Q: What does HSE give for Zr2NaK3Te6 (C2/m)?
A: The calculated energy gap is 1.5 eV.

Task: estimate the HSE result for C13H11ClO4 (P-1).
Answer: calculated energy gap 3.2 eV

Q: What does r²SCAN give for Sr2Mg3AgSn4 (P-4m2)?
A: The calculated energy gap is 0.0 eV.

Q: What does HSE give for Mn3Zn2LiO8 (C2/m)?
A: The calculated energy gap is 1.9 eV.

Q: What does HSE give for NbNiSb (Pnma)?
A: The calculated energy gap is 0.0 eV.

Q: What does r²SCAN give for ZnNi12Mn3 (P4/mmm)?
A: The calculated energy gap is 0.0 eV.

Q: What does HSE give for IrMn2Ra3O9 (R-3m)?
A: The calculated energy gap is 0.0 eV.

Q: What does HSE give for AgCuBa2P2 (P-6m2)?
A: The calculated energy gap is 0.3 eV.